Task: estimate the r2SCAN+rVV10 result for Sb₂TeSe₂(0001) (R3m)/HfZrO₄(001) (P2₁) [ferroelectric hafnia (100)].
Answer: work of separation 0.33 J/m², shortest distance across 3.22 Å and interface dipole -0.40 eV

Task: estimate the r2SCAN+rVV10 result for Si₂N₂O(110) (Cmc2₁)/DyCl₃(010) (Cmcm).
Answer: work of separation 0.35 J/m², shortest distance across 2.24 Å and interface dipole 0.83 eV

Task: estimate the DFT-r2SCAN result for Al on top of InP(001).
Answer: interface energy 0.50 J/m²

Q: What does r2SCAN+rVV10 give for Pd(111) on top of LiGaO₂(010) (β-NaFeO2 structure)?
A: The spacing is 2.07 Å.

Q: What does r2SCAN+rVV10 give for Pnma TaVO5(010) on Fm-3m ThO2(111)?
A: The work of separation is 1.23 J/m², the shortest distance across is 1.76 Å and the interface dipole is 1.64 eV.

Q: What does r2SCAN+rVV10 give for Fm-3m HfN(100) on P4/mbm V3B2(100)?
A: The work of separation is 3.61 J/m², the shortest distance across is 1.98 Å and the contact potential is -1.39 eV.

Task: estimate the r2SCAN+rVV10 with HSE06 band edges result for a SmRh(111) (Pm3̄m)/WS₂(0001) (P6₃/mmc) stack (remark: this method failed a lab check: a barrier's change between two metals on one substrate; 4f levels left out).
Answer: electron barrier 0.49 eV and hole barrier 1.01 eV

Task: estimate the r2SCAN+rVV10 result for TiSi(001) (Pnma)/GaN(111)A (F4̄3m) (remark: this method failed a lab check: work of separation).
Answer: work of separation 2.88 J/m²

Q: What does HSE06 + SOC give for an AlₓGa₁₋ₓN (x = 0.6875)/AlₓGa₁₋ₓN (x = 0.5625) heterostructure, strained to AlN (0001)?
A: The electron barrier from the first layer into the second is -0.189 eV, the computed first layer's gap is 4.797 eV and the computed second layer's gap is 4.539 eV.

Task: estimate the r2SCAN+rVV10 with HSE06 band edges result for 1L GaSe on a Rh(111) electrode (remark: this method failed a lab check: a barrier's change between two contacts, against spectra).
Answer: electron barrier 1.096 eV and hole barrier 1.892 eV

Q: What does r2SCAN+rVV10 give for La(0001) (P6₃/mmc)/WS₂(0001) (P6₃/mmc)?
A: The shortest distance across is 2.96 Å and the interface dipole is -1.07 eV.

Q: What does r2SCAN+rVV10 give for Ga₂O₃(011̄2) (R3̄c)/InNbO₄(010) (P2/c)?
A: The work of separation is 2.00 J/m², the shortest distance across is 1.98 Å and the interface dipole is 0.75 eV.

Task: estimate the r2SCAN+rVV10 result for Ir(110) (Fm3̄m)/InSbS₃(001) (Pnma).
Answer: shortest distance across 2.29 Å and interface dipole 0.25 eV

Q: What does a dielectric-dependent hybrid + SOC give for a CaSnₓTi₁₋ₓO₃ (x = 0.75)/KNbO₃ heterostructure, strained to NaTaO₃ (001) (remark: this method failed a lab check: barrier for electrons)?
A: The electron barrier from the first layer into the second is -2.167 eV.

Task: estimate the HSE06 + SOC result for ZnSe0.6875Te0.3125/Hg0.1875Mg0.8125S on Hg0.4375Mg0.5625S(001).
Answer: electron barrier from the first layer into the second -0.246 eV, hole barrier from the first layer into the second 1.539 eV, computed first layer's gap 1.866 eV and computed second layer's gap 3.159 eV

Task: estimate the r2SCAN+rVV10 with HSE06 band edges result for P63/mmc BN(0001) on P-3m1 SnSe2(0001).
Answer: valence offset (film less substrate) -0.45 eV and conduction offset (film less substrate) 3.80 eV

Q: What does DFT-r2SCAN give for Al substituting for Ga or In at the In₀.₅Ga₀.₅As/InP(001) interface (0.72×10¹⁴ atoms/cm²)?
A: The segregation energy (from the interior of InP) is -0.02 eV, the segregation energy (from the interior of In0.5Ga0.5As) is -0.18 eV and the shift of the band offsets (In0.5Ga0.5As less InP) is 0.00 eV.

Task: estimate the r2SCAN+rVV10 result for MgGeP₂(001) (I4̄2d) grown on AlInP₂(001) (P4̄m2) [zincblende (100)], lattice match 2 (remark: not checked against measurements).
Answer: valence offset (film less substrate) 0.03 eV and conduction offset (film less substrate) -0.09 eV

Task: estimate the r2SCAN+rVV10 with HSE06 band edges result for a ScGe₂(010) (Cmcm)/Sb₂S₃(100) (Pnma) stack (remark: this method failed a lab check: a barrier's change between two metals on one substrate).
Answer: electron barrier 0.17 eV and hole barrier 1.61 eV

Q: What does r2SCAN+rVV10 give for K(110) on top of Sr-terminated SrHfO₃(010) (orthorhombic perovskite structure)?
A: The spacing is 2.75 Å.

Q: What does r2SCAN+rVV10 give for GaN(112̄0) (P6₃mc)/BN(110) (F4̄3m)?
A: The work of separation is 0.74 J/m², the shortest distance across is 1.56 Å and the interface dipole is -0.65 eV.

Q: What does r2SCAN+rVV10 give for P4/mmm MnPt(110) on P21/m Y2S3(10-1) (remark: this method failed a lab check: work of separation)?
A: The work of separation is 1.47 J/m².

Task: estimate the r2SCAN with hybrid band edges result for a SiₓZr₁₋ₓO₂ (x = 0.9)/GaN gate stack (remark: a learned potential made the glass; this method failed a lab check: barrier for electrons).
Answer: electron barrier 4.17 eV

Q: What does r2SCAN+rVV10 give for Ca(111) on top of MoN(0001) (δ-MoN structure) (remark: this method failed its lab check)?
A: The work of separation is 3.37 J/m² and the contact angle is 0 degrees.